Ge1 Pt2 Si1 (space group Pmc2_1, orthorhombic), uniaxial strain ∥ [100]: +0.8% | DFT (PBEsol) | unit-cell edge length a 3.682 Å | unit-cell parameter b 6.010 Å | cell length c 5.646 Å | calculated density 13.05 g/cc | nearest-neighbor distance averaged over all atoms 2.440 Å | shortest center-to-vertex distance in the Pt coordination polyhedron 2.402 Å
Hf1 Se10 Ti4 (space group P-3m1, trigonal), biaxially strained by -1.5% in the (0001) plane | PBE+D3(BJ) | unit-cell edge length a 3.481 Å | cell length c 29.62 Å | calculated density 6.196 g/cc | nearest-neighbor distance averaged over all atoms 2.558 Å | shortest center-to-vertex distance in the Hf coordination polyhedron 2.626 Å | d_max from Hf to its first coordination shell 2.626 Å
Fe2 Mn1 (space group C2/m, monoclinic), uniaxial strain ∥ [001]: +1.2% | DFT (PBEsol) | unit-cell edge length a 7.775 Å | unit-cell parameter b 3.433 Å | cell length c 2.491 Å | calculated density 8.726 g/cc | nearest-neighbor distance averaged over all atoms 2.428 Å | shortest center-to-vertex distance in the Mn coordination polyhedron 2.456 Å
Ag1 Au1 Ba2 Bi2 (space group P-6m2, hexagonal) | DFT-LDA | unit-cell edge length a 4.852 Å | cell length c 9.026 Å | calculated density 9.000 g/cc | nearest-neighbor distance averaged over all atoms 3.063 Å | shortest center-to-vertex distance in the Ag coordination polyhedron 2.802 Å | d_max from Ag to its first coordination shell 2.802 Å